Computed values

BaCaZr2O6 (space group Amm2) | TPSS | E_f: -3.3 eV atom⁻¹
TiTa5C6 (space group P-3m1) | PBE | E_f: -0.7 eV atom⁻¹
hexagonal InNbS4 (space group P-6m2) | PBE (remark: doubtful: it includes the strain energy of another functional's geometry) | E_f: -0.5 eV atom⁻¹
cubic La2CuTiO6 (space group Fm-3m) | MACE-MPA-0 (machine-learned potential) | E_f: -2.8 eV atom⁻¹
CaPbTi2O6 (space group Pmm2) | optB88-vdW (remark: doubtful: it includes the strain energy of another functional's geometry) | E_f: -3.0 eV atom⁻¹
orthorhombic Ru2NiSi6 (space group Immm) | MACE-MPA-0 (machine-learned potential) | E_f: -0.4 eV atom⁻¹
rhombohedral NaCuNb2O6 (space group R3) | MACE-MPA-0 (machine-learned potential) | E_f: -2.2 eV atom⁻¹
trigonal Ge7Si (space group P3m1) | PBEsol | E_f: 0.0 eV atom⁻¹
tetragonal HfFe2InSb (space group I4mm) | PBE | E_f: 0.2 eV atom⁻¹
orthorhombic TiWC2 (space group Pmm2) | r²SCAN | E_f: -0.2 eV atom⁻¹
orthorhombic Pd4Ni2Si3 (space group Amm2) | LDA (remark: doubtful: it includes the strain energy of another functional's geometry) | E_f: -0.7 eV atom⁻¹
triclinic HfTa2Nb2C5 (space group P1), P1-ordered | PET-OMAD-S (machine-learned potential) | E_f: -0.8 eV atom⁻¹
triclinic Sr2Fe2Ni5F18 (space group P-1) | PBE+U | E_f: -2.8 eV atom⁻¹
orthorhombic Ba2LaAg3O7 (space group Pmmm) | r²SCAN | E_f: -1.8 eV atom⁻¹
TiGeCSi (space group P3m1) | rev-vdW-DF2 (remark: doubtful: it includes the strain energy of another functional's geometry) | E_f: 0.0 eV atom⁻¹
LaScTaNbO8 (space group P2) | r²SCAN | E_f: -3.4 eV atom⁻¹
BaLaAu10 (space group Pmmm) | PBEsol | E_f: -0.3 eV atom⁻¹
monoclinic Ta8Nb2C5 (space group C2/m) | PBEsol | E_f: -0.6 eV atom⁻¹
TmErCo2As2 (space group P63/mmc) | PBE | E_f: -0.8 eV atom⁻¹
Zr4SSe7 (space group Pm) | r2SCAN+D3(BJ) | E_f: -1.6 eV atom⁻¹
monoclinic K4AgAuP2 (space group C2/m), ordering with C2/m symmetry, 33% of pairs unlike | r²SCAN (remark: doubtful: it includes the strain energy of another functional's geometry) | E_f: -0.5 eV atom⁻¹
monoclinic Bi2Sb4SeTe8 (space group Cm) | r2SCAN+rVV10 (remark: doubtful: it includes the strain energy of another functional's geometry) | E_f: -0.2 eV atom⁻¹
ZrSn3O8 (space group P2) | PBE | E_f: -2.0 eV atom⁻¹
cubic VRuSi (space group F-43m) | r²SCAN (remark: doubtful: it includes the strain energy of another functional's geometry) | E_f: -0.3 eV atom⁻¹